First-principles data

| formula | space group | case | method | remark | result |
|---|---|---|---|---|---|
| molybdenum | Im3̄m | freestanding 1.78-nm-thick (110)-oriented thin film, 8-atomic-layer slab, ordered H adsorption on the top side at a coverage of 7.1 × 10¹⁴ atoms/cm², conduction along [11̄1̄] at 300 K | r²SCAN | not checked against measurements | ballistic conductance per unit width 27.2 G₀/nm; ballistic conductance normalised to cross-sectional area 1.18 ×10¹⁵ S/m²; ballistic conductance per unit area relative to bulk 0.982; σ/σ_bulk in the constant relaxation time approximation with τ = τ_bulk 0.727; G_bal/G_bal,clean along the same crystal direction 0.911 |
| RuAl | Pm-3m | free-standing 0.21 nm thick (110) film, 1 atomic layer, 300 K, current along [1-10] | r²SCAN | not checked against measurements; magnetic here, unlike the bulk, perhaps spuriously | ballistic conductance per unit width 4.41 G₀/nm; ballistic conductance normalised to cross-sectional area 1.62 ×10¹⁵ S/m²; ballistic conductance per unit area relative to bulk 1.19; σ/σ_bulk in the constant relaxation time approximation with τ = τ_bulk 1.77; majority-spin ballistic conductance fraction G_maj/(G_maj + G_min) 44 % |
| RhSi | Pnma | free-standing 0.64 nm thick (001) film, 8 atomic layers, both faces Si-terminated and cut 0.93 Å above the next Rh layer, 300 K, current along [100] | PBEsol on rescaled r2SCAN geometries | not checked against measurements | ballistic conductance per width G/W at -0.2 eV relative to the Fermi level 2.22 G₀/nm; ballistic conductance per width G/W at -0.1 eV relative to the Fermi level 2.93 G₀/nm; ballistic conductance per width G/W at +0.1 eV relative to the Fermi level 2.00 G₀/nm; ballistic conductance per width G/W at +0.2 eV relative to the Fermi level 1.82 G₀/nm |
| iridium | Fm3̄m | freestanding 1.11-nm-thick (111)-oriented thin film, 5-atomic-layer slab, ordered H adsorption on the top side at a coverage of 7.8 × 10¹⁴ atoms/cm², conduction along [12̄1] at 300 K | PBEsol + non-self-consistent spin-orbit coupling on rescaled r2SCAN geometries | not checked against measurements | ballistic conductance per width G/W at -0.2 eV relative to the Fermi level 21.0 G₀/nm; ballistic conductance per width G/W at -0.1 eV relative to the Fermi level 21.0 G₀/nm; ballistic conductance per width G/W at +0.1 eV relative to the Fermi level 19.9 G₀/nm; ballistic conductance per width G/W at +0.2 eV relative to the Fermi level 19.3 G₀/nm |
| copper | Fm3̄m | freestanding 5.06-nm-thick (110)-oriented thin film, 40 atomic layers thick, [11̄0] transport direction, T = 300 K | RPBE on rescaled r2SCAN geometries | not checked against measurements | ballistic conductance per width G/W at -0.2 eV relative to the Fermi level 72.3 G₀/nm; ballistic conductance per width G/W at -0.1 eV relative to the Fermi level 72.6 G₀/nm; ballistic conductance per width G/W at +0.1 eV relative to the Fermi level 74.1 G₀/nm; ballistic conductance per width G/W at +0.2 eV relative to the Fermi level 74.4 G₀/nm |
| titanium trialuminide | I4/mmm | freestanding 1.07-nm-thick (001)-oriented thin film, D022 structure, 5 atomic layers, both faces Al-terminated, 300 K, current along [010] | r²SCAN | not checked against measurements | ballistic conductance per width G/W at -0.2 eV relative to the Fermi level 5.54 G₀/nm; ballistic conductance per width G/W at -0.1 eV relative to the Fermi level 5.69 G₀/nm; ballistic conductance per width G/W at +0.1 eV relative to the Fermi level 4.93 G₀/nm; ballistic conductance per width G/W at +0.2 eV relative to the Fermi level 4.75 G₀/nm |
| CoAl | Pm-3m | free-standing 1.27 nm thick (100) film, 9 atomic layers, both faces Al-terminated, 300 K, current along [011] | RPBE on rescaled PBEsol geometries | not checked against measurements | ballistic conductance per unit width 9.31 G₀/nm; ballistic conductance normalised to cross-sectional area 0.558 ×10¹⁵ S/m²; ballistic conductance per unit area relative to bulk 1.33; σ/σ_bulk in the constant relaxation time approximation with τ = τ_bulk 1.35; majority-spin ballistic conductance fraction G_maj/(G_maj + G_min) 79 % |
| titanium disilicide | Fddd | freestanding 0.64-nm-thick (001)-oriented thin film, axes chosen so that a < b < c, 3-atomic-layer slab, ordered fluorine overlayer on the upper surface, coverage 5.1 atoms nm⁻², 300 K, current in the [100] direction | r²SCAN | not checked against measurements; magnetic here, unlike the bulk, perhaps spuriously; functionals differ widely on its moments | ballistic conductance per unit width 3.42 G₀/nm; ballistic conductance normalised to cross-sectional area 0.415 ×10¹⁵ S/m²; ballistic conductance per unit area relative to bulk 0.619; σ/σ_bulk in the constant relaxation time approximation with τ = τ_bulk 0.326; majority-spin ballistic conductance fraction G_maj/(G_maj + G_min) 52 %; G_bal/G_bal,clean along the same crystal direction 0.674 |
| tungsten silicide | I4/mmm | freestanding 0.68-nm-thick (110)-oriented thin film, 3-atomic-layer slab, ordered N adsorption on the top side at a coverage of 5.6 × 10¹⁴ atoms/cm², conduction along [11̄1̄] at 300 K | r²SCAN | not checked against measurements | ballistic conductance per unit width 6.21 G₀/nm; ballistic conductance normalised to cross-sectional area 0.706 ×10¹⁵ S/m²; ballistic conductance per unit area relative to bulk 4.63; σ/σ_bulk in the constant relaxation time approximation with τ = τ_bulk 2.17; G_bal/G_bal,clean along the same crystal direction 0.875 |
| Cu3Al | Pmmn | free-standing 0.21 nm thick (100) film, with the a axis shorter than b, 1 atomic layer, 300 K, current along [010] | PBEsol on rescaled r2SCAN geometries | not checked against measurements | ballistic conductance per unit width 3.78 G₀/nm; ballistic conductance normalised to cross-sectional area 1.40 ×10¹⁵ S/m²; ballistic conductance per unit area relative to bulk 1.46; σ/σ_bulk in the constant relaxation time approximation with τ = τ_bulk 1.42 |
| Ag | Fm-3m | free-standing 2.37 nm thick (111) film, 10 atomic layers, 300 K, current along [10-1] | RPBE on rescaled r2SCAN geometries | not checked against measurements | ballistic conductance per width G/W at -0.2 eV relative to the Fermi level 26.0 G₀/nm; ballistic conductance per width G/W at -0.1 eV relative to the Fermi level 26.4 G₀/nm; ballistic conductance per width G/W at +0.1 eV relative to the Fermi level 27.0 G₀/nm; ballistic conductance per width G/W at +0.2 eV relative to the Fermi level 27.4 G₀/nm |
| scandium trialuminide | Pm3̄m | freestanding 3.07-nm-thick (111)-oriented thin film, 13 atomic layers thick, [12̄1] transport direction, T = 300 K | r²SCAN | not checked against measurements | ballistic conductance per unit width 14.5 G₀/nm; ballistic conductance normalised to cross-sectional area 0.366 ×10¹⁵ S/m²; ballistic conductance per unit area relative to bulk 0.651; σ/σ_bulk in the constant relaxation time approximation with τ = τ_bulk 0.459 |
| nickel monoaluminide | Pm3̄m | freestanding 1.21-nm-thick (110)-oriented thin film, 6-atomic-layer slab, ordered H adsorption on the top side at a coverage of 8.6 × 10¹⁴ atoms/cm², conduction along [001] at 300 K | r²SCAN | not checked against measurements | ballistic conductance per unit width 12.2 G₀/nm; ballistic conductance normalised to cross-sectional area 0.779 ×10¹⁵ S/m²; ballistic conductance per unit area relative to bulk 0.789; σ/σ_bulk in the constant relaxation time approximation with τ = τ_bulk 0.605; G_bal/G_bal,clean along the same crystal direction 0.781 |
| wolfram | Im3̄m | freestanding 0.67-nm-thick (110)-oriented thin film, 3-atomic-layer slab, ordered Cl adsorption on the top side at a coverage of 7 × 10¹⁴ atoms/cm², conduction along [001] at 300 K | RPBE on rescaled r2SCAN geometries | not checked against measurements; the adsorbed atoms are so close that they probably repel and overlap | ballistic conductance per width G/W at -0.2 eV relative to the Fermi level 8.22 G₀/nm; ballistic conductance per width G/W at -0.1 eV relative to the Fermi level 7.75 G₀/nm; ballistic conductance per width G/W at +0.1 eV relative to the Fermi level 8.25 G₀/nm; ballistic conductance per width G/W at +0.2 eV relative to the Fermi level 7.96 G₀/nm |
| MoP | P-6m2 | free-standing 0.48 nm thick (0001) film, 3 atomic layers, both faces Mo-terminated, 300 K, current along [11-20] | RPBE on rescaled r2SCAN geometries | not checked against measurements | ballistic conductance per width G/W at -0.2 eV relative to the Fermi level 8.57 G₀/nm; ballistic conductance per width G/W at -0.1 eV relative to the Fermi level 7.79 G₀/nm; ballistic conductance per width G/W at +0.1 eV relative to the Fermi level 7.92 G₀/nm; ballistic conductance per width G/W at +0.2 eV relative to the Fermi level 8.42 G₀/nm |
| elemental ruthenium | P6₃/mmc | freestanding 1.07-nm-thick (0001)-oriented thin film, 5-atomic-layer slab, ordered H adsorption on the top side at a coverage of 7.9 × 10¹⁴ atoms/cm², conduction along [112̄0] at 300 K | PBEsol on rescaled r2SCAN geometries | not checked against measurements | ballistic conductance per width G/W at -0.2 eV relative to the Fermi level 19.1 G₀/nm; ballistic conductance per width G/W at -0.1 eV relative to the Fermi level 20.9 G₀/nm; ballistic conductance per width G/W at +0.1 eV relative to the Fermi level 21.6 G₀/nm; ballistic conductance per width G/W at +0.2 eV relative to the Fermi level 21.9 G₀/nm |
| moly disilicide | I4/mmm | freestanding 1.81-nm-thick (110)-oriented thin film, 8-atomic-layer slab, ordered H adsorption on the top side at a coverage of 5.6 × 10¹⁴ atoms/cm², conduction along [11̄1̄] at 300 K | RPBE on rescaled r2SCAN geometries | not checked against measurements | ballistic conductance per width G/W at -0.2 eV relative to the Fermi level 8.26 G₀/nm; ballistic conductance per width G/W at -0.1 eV relative to the Fermi level 6.41 G₀/nm; ballistic conductance per width G/W at +0.1 eV relative to the Fermi level 5.98 G₀/nm; ballistic conductance per width G/W at +0.2 eV relative to the Fermi level 6.16 G₀/nm |
| cobalt disilicide | Fm3̄m | freestanding 0.75-nm-thick (110)-oriented thin film, 4-atomic-layer slab, ordered Cl adsorption on the top side at a coverage of 5 × 10¹⁴ atoms/cm², conduction along [11̄0] at 300 K | PBEsol on rescaled r2SCAN geometries | not checked against measurements | ballistic conductance per width G/W at -0.2 eV relative to the Fermi level 4.93 G₀/nm; ballistic conductance per width G/W at -0.1 eV relative to the Fermi level 5.29 G₀/nm; ballistic conductance per width G/W at +0.1 eV relative to the Fermi level 4.94 G₀/nm; ballistic conductance per width G/W at +0.2 eV relative to the Fermi level 4.81 G₀/nm |
| osmium | P6₃/mmc | freestanding 1.78-nm-thick (112̄0)-oriented thin film, 13 atomic layers thick, [11̄00] transport direction, T = 300 K | PBEsol on rescaled r2SCAN geometries | not checked against measurements; the relaxation wasn't fully converged; functionals differ widely on its moments | ballistic conductance per unit width 14.6 G₀/nm; ballistic conductance normalised to cross-sectional area 0.637 ×10¹⁵ S/m²; ballistic conductance per unit area relative to bulk 0.561; σ/σ_bulk in the constant relaxation time approximation with τ = τ_bulk 0.201 |
| Ta | Im-3m | free-standing 3.04 nm thick (110) film, 13 atomic layers, 300 K, current along [001] | r²SCAN | not checked against measurements; a lower magnetic state may have been missed | ballistic conductance per unit width 63.7 G₀/nm; ballistic conductance normalised to cross-sectional area 1.62 ×10¹⁵ S/m²; ballistic conductance per unit area relative to bulk 0.921; σ/σ_bulk in the constant relaxation time approximation with τ = τ_bulk 0.857 |
| titanium monosilicide | Pnma | freestanding 0.91-nm-thick (010)-oriented thin film, 5 atomic layers thick, [001] transport direction, T = 300 K | PBEsol on rescaled r2SCAN geometries | not checked against measurements; very sensitive to the Fermi level | ballistic conductance per unit width 2.10 G₀/nm; ballistic conductance normalised to cross-sectional area 0.180 ×10¹⁵ S/m²; ballistic conductance per unit area relative to bulk 0.734; σ/σ_bulk in the constant relaxation time approximation with τ = τ_bulk 0.385 |
| IrAl | Pm-3m | free-standing 2.96 nm thick (110) film, 14 atomic layers, 300 K, current along [1-10] | PBEsol on rescaled r2SCAN geometries | not checked against measurements | ballistic conductance per width G/W at -0.2 eV relative to the Fermi level 11.5 G₀/nm; ballistic conductance per width G/W at -0.1 eV relative to the Fermi level 10.9 G₀/nm; ballistic conductance per width G/W at +0.1 eV relative to the Fermi level 10.5 G₀/nm; ballistic conductance per width G/W at +0.2 eV relative to the Fermi level 11.9 G₀/nm |
| PtAl | P2₁3 | freestanding 1.71-nm-thick (100)-oriented thin film, 14 atomic planes, Al/Pt-terminated top and bottom, each cut 0.92 Å above the next Al/Pt plane, 300 K, J ∥ lower-σ in-plane <100> axis | PBEsol on rescaled r2SCAN geometries | not checked against measurements | ballistic conductance per width G/W at -0.2 eV relative to the Fermi level 4.93 G₀/nm; ballistic conductance per width G/W at -0.1 eV relative to the Fermi level 4.23 G₀/nm; ballistic conductance per width G/W at +0.1 eV relative to the Fermi level 5.75 G₀/nm; ballistic conductance per width G/W at +0.2 eV relative to the Fermi level 6.56 G₀/nm |
| elemental rhodium | Fm3̄m | freestanding 1.21-nm-thick (110)-oriented thin film, 9 atomic layers thick, [001] transport direction, T = 300 K | r²SCAN | not checked against measurements; magnetic here, unlike the bulk, perhaps spuriously; functionals differ widely on its moments | ballistic conductance per width G/W at -0.2 eV relative to the Fermi level 22.5 G₀/nm; ballistic conductance per width G/W at -0.1 eV relative to the Fermi level 22.5 G₀/nm; ballistic conductance per width G/W at +0.1 eV relative to the Fermi level 24.6 G₀/nm; ballistic conductance per width G/W at +0.2 eV relative to the Fermi level 26.3 G₀/nm |
| gold | Fm3̄m | freestanding 1.86-nm-thick (100)-oriented thin film, 9 atomic layers thick, [001] transport direction, T = 300 K | PBEsol on rescaled r2SCAN geometries | not checked against measurements | ballistic conductance per unit width 19.5 G₀/nm; ballistic conductance normalised to cross-sectional area 0.821 ×10¹⁵ S/m²; ballistic conductance per unit area relative to bulk 0.929; σ/σ_bulk in the constant relaxation time approximation with τ = τ_bulk 0.891 |
| nickel monosilicide | Pnma | freestanding 1.28-nm-thick (100)-oriented thin film, 20 atomic layers thick, terminated on each side by Si 0.87 Å above the next Ni plane before relaxation, current in the [001] direction at 300 K | r²SCAN | not checked against measurements | ballistic conductance per width G/W at -0.2 eV relative to the Fermi level 6.38 G₀/nm; ballistic conductance per width G/W at -0.1 eV relative to the Fermi level 6.96 G₀/nm; ballistic conductance per width G/W at +0.1 eV relative to the Fermi level 5.38 G₀/nm; ballistic conductance per width G/W at +0.2 eV relative to the Fermi level 5.38 G₀/nm |
| ruthenium monosilicide | Pm3̄m | freestanding 0.44-nm-thick (100)-oriented thin film, 3 atomic layers, Si-terminated on both sides, T = 300 K, transport along [011] | r²SCAN | not checked against measurements | ballistic conductance per width G/W at -0.2 eV relative to the Fermi level 4.37 G₀/nm; ballistic conductance per width G/W at -0.1 eV relative to the Fermi level 4.57 G₀/nm; ballistic conductance per width G/W at +0.1 eV relative to the Fermi level 5.30 G₀/nm; ballistic conductance per width G/W at +0.2 eV relative to the Fermi level 5.81 G₀/nm |
| nickel disilicide | Fm3̄m | freestanding 1.14-nm-thick (110)-oriented thin film, 6 atomic layers thick, [11̄0] transport direction, T = 300 K | r²SCAN | not checked against measurements | ballistic conductance per unit width 4.81 G₀/nm; ballistic conductance normalised to cross-sectional area 0.327 ×10¹⁵ S/m²; ballistic conductance per unit area relative to bulk 0.592; σ/σ_bulk in the constant relaxation time approximation with τ = τ_bulk 0.570 |